Computed values

At the LAK on r2SCAN geometries level, an O atom (bonded to 2 In, 1 Ga and 1 Zn; 3.09 Å from the defect) at an O vacancy holding one H (charge +1; as H on metal; the missing O was bonded to 1 In, 1 Ga and 1 Zn; nearest metals Ga at 2.0 Å, Zn at 2.0 Å, In at 2.5 Å, Zn at 3.2 Å and In at 3.4 Å) in amorphous form of InGaZnO4 (remark: such values missed their lab check; a learned potential made the glass) shows a C_Q(¹⁷O) of -2.45 MHz.
At the PBEsol ΔSCF on r2SCAN+rVV10 geometries level, a Si atom (in ClSi; bonded to Cl, and to 3 O of the surface) of the adsorbed product of the step O-H* + (O)2SiCl2* → (O)3SiCl* + HCl (earlier: SiCl4 binds at O-H and loses Cl as HCl, then the grafted group loses Cl as HCl to another O-H) on amorphous SiO2 with 4.1 OH per nm² (coverage 0.69 per nm²) (remark: not checked against measurements; one small patch, and a learned potential made the glass; the surface is metastable, as it has a lower form; the product may have lower forms) shows a silicon 2p3/2 core-electron binding energy shift (ΔCEBE) from Si bonded to 4 Cl in gaseous SiCl4 of -1.06 eV.